compound & symmetry & system & theory & remark & result \\
\hline
Li2 Mg1 N2 Zn1 & R3m, #160 & +1.5% shear strain between [11-20] and [1-100] & PET-MAD-S 1.6+D3(BJ) (machine-learned potential) & - & E$_{strain}$ 0.724 meV per atom; stress in shear 1.580 GPa \\
chalcopyrite CuInS2 & I-42d & +3% biaxial strain in the (001) plane, other dimensions held & SOGGA & - & E$_{strain}$ 17.05 meV per atom; average in-plane normal stress (+ tensile, − compressive) 4.322 GPa \\
Ag1 Ga2 Li1 S4 & I-42m, #121 & -1.2% biaxial strain in the (001) plane & DFT (LDA) & - & E$_{strain}$ 1.581 meV per atom; average in-plane normal stress (+ tensile, − compressive) -1.090 GPa \\
Al1 As3 Ga3 N1 & Pm, #6 & +0.5% biaxial strain in the (001) plane & DFT (r2SCAN) & - & E$_{strain}$ 0.575 meV per atom; average in-plane normal stress (+ tensile, − compressive) 0.947 GPa \\
kotulskite (PdTe) & - & -2.25% uniaxial strain along [0001] & PET-OMat-S (machine-learned potential) & - & E$_{strain}$ 3.286 meV per atom; tension-positive uniaxial stress -2.193 GPa \\
Ge1 Li2 Ra1 Se4 & I-42m, #121 & -0.8% biaxial strain in the (001) plane & PET-MAD-S 1.6 (machine-learned potential) & - & E$_{strain}$ 0.533 meV per atom; average in-plane normal stress (+ tensile, − compressive) -0.393 GPa \\
K2HgSiSe4 & I-42m & +2.4% uniaxial strain along [001], other dimensions held & DFT (LDA) & - & E$_{strain}$ 3.016 meV per atom; tension-positive uniaxial stress 1.867 GPa \\
Ca2 In2 S5 & P-3m1, #164 & +1.6% biaxial strain in the (0001) plane & r2SCAN+D3(BJ)-ATM & - & E$_{strain}$ 3.844 meV per atom; average in-plane normal stress (+ tensile, − compressive) 1.506 GPa \\
Sn2O3 & R-3 & -1.2% biaxial strain in the (0001) plane & rVV10 & - & E$_{strain}$ 2.646 meV per atom; average in-plane normal stress (+ tensile, − compressive) -2.059 GPa \\
Cu3 P1 Se4 & P-43m, #215 & -0.5% biaxial strain in the (001) plane & SevenNet-l3i5 (machine-learned potential) & - & E$_{strain}$ 0.171 meV per atom; average in-plane normal stress (+ tensile, − compressive) -0.264 GPa \\
Br4 F4 Pb3 Sn1 & Cm, #8 & +1.6% uniaxial strain along [010], other dimensions held & rVV10 & - & E$_{strain}$ 1.314 meV per atom; tension-positive uniaxial stress 0.961 GPa \\
Cd2 Mg1 Te3 & Cmc2$_{1}$, #36 & -2.25% uniaxial strain along [001] & r2SCAN+D3(BJ) & - & E$_{strain}$ 2.846 meV per atom; tension-positive uniaxial stress -1.165 GPa \\
Al1 Ga1 In4 N6 & Pm, #6 & +2% uniaxial strain along [100] & GFN1-xTB (tight binding) & - & E$_{strain}$ 1.931 meV per atom; tension-positive uniaxial stress 1.884 GPa \\
Al2 As2 In1 P1 & I-4m2, #119 & -1% uniaxial strain along [110] & DFT (PBEsol) & - & E$_{strain}$ 0.491 meV per atom; tension-positive uniaxial stress -0.650 GPa \\
Au1 Bi1 Ca2 & Fm-3m, #225 & -1.5% biaxial strain in the (001) plane & DFT (r2SCAN) & - & E$_{strain}$ 4.347 meV per atom; average in-plane normal stress (+ tensile, − compressive) -1.740 GPa \\
Ni5 Ta1 & P-62m, #189 & -4.5% uniaxial strain along [0001] & optB86b-vdW & - & E$_{strain}$ 22.86 meV per atom; tension-positive uniaxial stress -14.04 GPa \\
Al2 As3 Ga2 Sb1 & Cmm2, #35 & +3% uniaxial strain along [010], other dimensions held & DFT (r2SCAN) & - & E$_{strain}$ 8.412 meV per atom; tension-positive uniaxial stress 3.587 GPa \\
CeScSi & I4/mmm & -3% biaxial strain in the (001) plane & SevenNet-0 (machine-learned potential) & - & E$_{strain}$ 14.54 meV per atom; average in-plane normal stress (+ tensile, − compressive) -3.327 GPa \\
Cd1 Mg1 Pd3 Si1 & R3m, #160 & +1.6% uniaxial strain along [1-100], other dimensions held & MACE-MPA-0 (machine-learned potential) & - & E$_{strain}$ 2.237 meV per atom; tension-positive uniaxial stress 2.667 GPa \\
AgHg2GaTe4 & I-42m & +2.4% biaxial strain in the (001) plane & PET-OMAD-S+D3(BJ) (machine-learned potential) & - & E$_{strain}$ 3.809 meV per atom; average in-plane normal stress (+ tensile, − compressive) 0.762 GPa \\
Ga1 Rh1 Sr1 & P4/nmm, #129 & -1.5% biaxial strain in the (001) plane & MACE-MPA-0 (machine-learned potential) & - & E$_{strain}$ 2.926 meV per atom; average in-plane normal stress (+ tensile, − compressive) -1.280 GPa \\
As3 Ga2 In4 Sb3 & P3m1, #156 & +1% uniaxial strain along [1-100] & DFT (r2SCAN) & - & E$_{strain}$ 0.653 meV per atom; tension-positive uniaxial stress 0.695 GPa \\
VPd3 & Pm-3m & +2.4% biaxial strain in the (111) plane & SevenNet-0 (machine-learned potential) & not the ground state & E$_{strain}$ 13.94 meV per atom; average in-plane normal stress (+ tensile, − compressive) 5.877 GPa \\
ZnWO4 & P2/c & +2% uniaxial strain along [010] & AM05 & - & E$_{strain}$ 1.864 meV per atom; tension-positive uniaxial stress 2.653 GPa \\